Within r2SCAN meta-GGA, KPH in P1 is found to have an effective mass of electrons of 0.50 m_0.